Simulation summary

Task: estimate the Stillinger-Weber (force field) result for Hg4Zn4S3Te5 (P3m1, No. 156).
Answer: cell volume per atom 27.1 A^3/atom